SrAuZn (Pnma) by r²SCAN => volume 24 Å³ per atom
Ba2VO4 (Fmmm) by r²SCAN => density 6.093 g/cm³, mean distance to the nearest neighbour 2.164 Å, mean distance from Ba to its 9 nearest neighbours 2.791 Å
PbGeI4 (C2/m), 2D form, 1 monolayer by r2SCAN+rVV10 => mean distance to the nearest neighbour 3.061 Å, height between the outermost atoms 3.719 Å, lattice constant a 4.365 Å, lattice constant b 7.687 Å
CaTiF6(001) surface (Fm-3m), 12.3 Å thick by HISS => ionization energy 11.8 eV
IrCo6Ni (P-6m2), neutral vacant cobalt site (site 2 of 2), supercell size: 24 atoms by HSE (remark: doubtful: the run may have ended in a false, metastable or unconverged electronic or spin state) => density of states within about 0.4 eV of the Fermi level 0.294 states/eV per atom, spin polarisation near the Fermi level -26.69 %, net spin moment of the cell 38.84 μB, largest spin moment on one atom 2.171 μB
CdIn2O4 (I4_1/amd), chromium-for-indium substitution, 1 in every 8 substituted by PBEsol+DMFT => largest lasting moment of a d shell in the paramagnet 2.952 μB, largest instantaneous moment of a d shell 3.081 μB
Al2TeSSe (Cc) by r²SCAN => mean distance from S to its 3 nearest neighbours 2.305 Å, mean distance from Te to its 3 nearest neighbours 2.658 Å
Mo2Re2S5Te3 (Pm), neutral vacant rhenium site (4-fold site), 48-atom host supercell, chemical potentials taken from the elemental phases by rVV10 => formation energy 0.9 eV
TiS2I2 (P-1) by HSE06+D3 => lattice constant a 6.883 Å, lattice constant b 6.896 Å, lattice constant c 7.799 Å, density 4.209 g/cm³, mean distance to the nearest neighbour 2.420 Å, mean spacing of the layers 6.898 Å
K3WS4 (I-43m), neutral vacant tungsten site, 32-atom host supercell, chemical potentials taken from the elemental phases by optB88-vdW (remark: doubtful: it includes the strain energy of another functional's geometry) => formation energy 4.1 eV
CuBi3O6 (P2/m), neutral lithium in an interstitial position, supercell size: 40 atoms by HSE => calculated gap between filled and empty levels 0.000 eV
Sr2RuGa3 (P6_3/mmc) by r²SCAN => formation energy -0.4 eV per atom